Calculations on an atomically thin sheet of Ge2PBr with DFT (LDA) yield an electron affinity of 4.6 eV.
Calculations on a sheet of MoO3 (+1% biaxial strain in its plane) with HSE06@PBE yield an electron affinity of 6.0 eV.
With r2SCAN+rVV10, we obtain for an atomically thin sheet of W2MoS5Se (remark: doubtful) an electron affinity of 3.9 eV.
With HSE06@PBE, we obtain for an atomically thin sheet of SnSe (+2% biaxial strain in its plane) an electron affinity of 3.3 eV.
Calculations on an atomically thin sheet of BiSbSeTe2 with DFT-r2SCAN yield an electron affinity of 4.4 eV.
Calculations on a sheet of AsSbSTe2 (-1.5% biaxial strain in its plane) with LAK (remark: doubtful) yield an electron affinity of 4.9 eV.
Calculations on a sheet of In2Sb2S3Te2Se with DFT-PBEsol (remark: doubtful) yield an electron affinity of 4.1 eV.
With DFT (LDA), we obtain for a sheet of MoWS4 (+1.5% biaxial strain in its plane) an electron affinity of 4.5 eV.
With PBE+SOC, we obtain for an atomically thin sheet of MoSe2 an electron affinity of 3.7 eV.
Calculations on an atomically thin sheet of LaOBiS2 (-0.8% biaxial strain in its plane) with revPBE+D3(BJ) yield an electron affinity of 4.2 eV.
With r2SCAN+rVV10, we obtain for a sheet of In5GaS6 (on the lattice of In5GaSe6) (remark: doubtful) an electron affinity of 4.8 eV.
With PBE+rVV10L, we obtain for a sheet of Ti2Cl3Br3 (+1% biaxial strain in its plane) (remark: doubtful) an electron affinity of 5.0 eV.